First-principles data

Q: What does DFT-LDA give for the (110) surface of Ta2Ir2AlSb (space group I-42d) (10.7 Å film) (remark: doubtful: it includes the strain energy of another functional's geometry)?
A: The surface formation energy is 2.46 J m-2.

Q: What does hybrid DFT (HSE06) give for the Cs₂RhF₄Cl₂(100) surface (space group I4/mmm) (slab thickness = 13.8 Å)?
A: The surface formation energy is 0.12 J m-2.

Task: estimate the DFT-LDA result for the CdSbO₂Cl(010) surface (space group P2₁/m) (slab thickness = 6.0 Å) (remark: doubtful: it includes the strain energy of another functional's geometry).
Answer: surface formation energy 0.81 J m-2

Task: estimate the SevenNet-0 (machine-learned potential) result for the Rb₂PdO₂(010) surface (space group Cmc2₁) (slab thickness = 5.6 Å).
Answer: surface formation energy 0.21 J m-2